Simulation summary

Calculations on tetragonal SrPbSn2O6 (space group P4/mmm, no. 123) with r²SCAN yield a heat of formation of -2.0 eV per atom. Calculations on tetragonal BaCdPF (space group P4/nmm, no. 129) (biaxially strained by +4.5% in the (001) plane) with HSE06@PBE yield a calculated band-gap energy of 1.5 eV. Calculations on rhombohedral In5Sb4Bi (space group R3m, no. 160) (+2.25% uniaxial strain parallel to [0001]) with GGA-PBEsol yield an a-axis lattice constant of 4.620 angstrom, a cell length c of 58.01 angstrom, a density of 5.902 g/cm^3, an average nearest-neighbor distance ⟨d_NN⟩ of 2.845 angstrom, a d_min(Sb–first shell) of 2.839 angstrom and a longest center-to-vertex distance in the Sb coordination polyhedron of 2.858 angstrom. Calculations on trigonal Mo2S3Se (space group P3m1, no. 156) ((0001) plane strained biaxially by +3%, remaining dimensions unchanged) with GGA-PBEsol (remark: doubtful: the gap is so narrow that the bands may be inverted) yield a harmonic mean of the directional hole effective masses of 0.683 m0.